According to r2SCAN+rVV10, t-phase ZrO₂ (P42/nmc) with 3.12% Mg (cation-site basis) and 1.56% compensating O vacancies (O-site basis) (Zr₃₁MgO₆₃ SQS supercell, one configuration, matched to the polar phase's (001) plane at -3% biaxial strain, own lowest-energy orientation) has a mass density ρ of 6.122 g/cm³ and an effective IR-active phonon frequency of 243 1/cm. At the r2SCAN+rVV10 level, GaN (wurtzite), Mg content 4.17% and Hf content 4.17% of cation sites (fully relaxed Ga₄₄Mg₂Hf₂N₄₈ supercell, one special quasi-random structure) shows a mass density ρ of 6.233 g/cm³, an effective polar phonon frequency normal to the c axis of 552 1/cm and an effective polar phonon frequency for E ∥ c of 521 1/cm.